DFT results

1. ZnSe: PBEsol (partly with r²SCAN force constants) + Boltzmann transport (3- and 4-phonon and isotope scattering) (remark: only informally compared with measurements) lattice thermal conductivity at 300 K (free paths limited by boundaries to 20 nm) 3.86 W/(m K), lattice thermal conductivity at 300 K (free paths limited by boundaries to 100 nm) 7.81 W/(m K), lattice thermal conductivity at 300 K (free paths limited by boundaries to 1000 nm) 13.8 W/(m K)
2. HfZrO4 (space group Pc), carbon atom occupying an oxygen lattice site next to a strontium atom occupying a hafnium lattice site (CO–SrHf), polar orthorhombic phase, Hf and Zr in alternate (001) planes, charge +4, at a 3-fold site of O, C1 symmetry, local vibrational mode: the 4th highest of 5: r2SCAN (remark: its lab check passed, but had no case like this; the structure changed as it relaxed) harmonic wavenumber 857 cm-1, harmonic wavenumber (¹³C in place of ¹²C at the defect's C) 835 cm-1
3. the gas-phase dissociative electron attachment e⁻ + RuF2(CO)2 → RuF2(CO)⁻ + CO: r²SCAN-D4//ωB97X-D3(BJ) (remark: not checked against measurements; a ground state's spin is unsure) thermochemical threshold energy at 0 K -1.09 eV
4. H⁺ release by C6H19N4⁺ in water to form its conjugate base C6H18N4, ligand, in any protonation state: triethylenetetramine: ωB97M-V/SMD//B3LYP-D4 with 12 explicit outer waters plus a DLPNO-CCSD(T) correction found without them (remark: the method's mean absolute error on like measurements is 1.0 log units) pKa at 25 °C 10.8
5. free-standing (011) slab of monoclinic (P21/c) HfO2 with 8 cation layers, 3 O adsorbed as peroxide per 37 Å² cell on each surface: r²SCAN+rVV10 (remark: not checked against measurements) mean bond length in cation layer 7 (counted from the face with the higher vacuum level) 2.138 Å, mean bond length in cation layer 8 (counted from the face with the higher vacuum level) 2.140 Å
6. NiAl (space group Pm-3m), under a constant hydrostatic tension of 2 GPa, in tension along [111], other stresses relaxed, stress and strain counted from the hydrostatic state: r2SCAN transverse strain (perpendicular to the load and to [1-10], at 1% tensile strain) -0.2 %, transverse strain (perpendicular to the load and to [1-10], at 2.5% tensile strain) -0.5 %, transverse strain (perpendicular to the load and to [1-10], at 5% tensile strain) -1.0 %, transverse strain (perpendicular to the load and to [1-10], at 7.5% tensile strain) -1.4 %, transverse strain (perpendicular to the load and to [1-10], at 10% tensile strain) -1.9 %
7. gas-phase reaction Hf(OMe)3(SMe) → Hf(OMe)3 + SMe: a collision-limit estimate on CCSD(T)//PBE0-D3(BJ) (remark: not checked against measurements) log10 of an upper bound on the high-pressure rate constant in s⁻¹ (200 °C) -20.8, log10 of an upper bound on the high-pressure rate constant in s⁻¹ (300 °C) -13.6, log10 of an upper bound on the high-pressure rate constant in s⁻¹ (400 °C) -8.5
8. peroxide-type STH defect (q = +2) in a-InGaZnO (In/Ga/Zn = 4/1/1), on atoms within a few Å of an O site at the top of the valence band, originally bonded to Ga at 1.83 Å, Zn at 1.94 Å, Zn at 2.10 Å, In at 2.17 Å, Fermi level at the conduction band minimum, against the perfect film: HSE06 (relaxed in HSE06) (remark: a learned potential made the glass; not checked against measurements, and a related check on crystals missed; one site in one model) formation energy (charge +2) 2.67 eV
9. amorphous In-Zn oxide (In:Zn = 1:1), Zn atom (bonded to 4 O; 3.54 Å from the defect) at an O vacancy holding one H (charge +1; as H on metal; the missing O was bonded to 3 In and 1 Zn; nearest metals Zn at 1.9 Å, In at 2.2 Å, In at 2.6 Å, In at 2.7 Å and Zn at 2.7 Å): LAK on r²SCAN geometries (remark: such values missed their lab check; a learned potential made the glass) quadrupole coupling C_Q of ⁶⁷Zn 26.8 MHz
10. monoclinic Hf0.5Zr0.5O2, space group P21/c, with Ga on 9.38% and V on 9.38% of cation sites, relaxed lattice parameters and positions (zero stress), one Hf13Zr13Ga3V3O64 SQS, no configurational averaging: r²SCAN+rVV10 (remark: not checked against measurements) mean optical permittivity 4.95
11. wurtzite AlN with B on 25% of the cation sites, with the dopants filling adjacent basal planes in turn, stress-free, Al36B12N48 cell: r²SCAN+rVV10 (remark: this method missed its lab check) electromechanical coupling kt² 5.3 %
12. bond scission in a free TiF3(NH2) molecule to form TiF3 and NH2: PBE0-D3(BJ)//ωB97X-D3(BJ) (remark: not checked against measurements) bond dissociation energy at 0 K 3.45 eV
13. aqueous cleavage of the Si-O bond of Si(OSi(OH)3)2F-OSi(OH)3 (a cluster model of SiO2) by HF with H3O⁺, 1 M pre-complexed etchant, +3 explicit H2O, associative route: B3LYP-D4/C-PCM (remark: this method missed its lab check) Gibbs energy rise at 25 °C (between the two points that set ωB97M-V's barrier) 50.6 kJ/mol
14. initially bare Ru(0001), after adsorbing 11.9 F per nm², 0.76 nm² cell: r²SCAN+rVV10 mean Bader charge before the modification (surface Ru bonded to 2 F of the added atoms) -0.06 e, mean Bader charge after the modification (surface Ru bonded to 2 F of the added atoms) 0.42 e, mean length of the intact back bonds to Ru before the modification (surface Ru bonded to 2 F of the added atoms) 2.656 Å, mean length of the intact back bonds to Ru after the modification (surface Ru bonded to 2 F of the added atoms) 2.654 Å
15. In2O3 with an amorphous structure, O atom (bonded to 4 In at 2.15 to 2.35 Å) (the higher in coupling of 2 such), no defects, quench #1: r²SCAN with semicore states (remark: such values missed their lab check; a learned potential made the glass) quadrupole coupling C_Q of ¹⁷O 3.64 MHz
16. a-GaZnO (Ga:Zn = 1:1), O atom (bonded to 4 Zn; 3.04 Å from the defect) at an O vacancy holding one H (charge +1; as H on metal; the missing O was bonded to 2 Ga and 2 Zn; nearest metals Zn at 1.8 Å, Zn at 2.0 Å, Ga at 2.5 Å, Zn at 3.0 Å and Ga at 3.0 Å): LAK on r²SCAN geometries (remark: such values missed their lab check; a learned potential made the glass) quadrupole coupling C_Q of ¹⁷O -0.64 MHz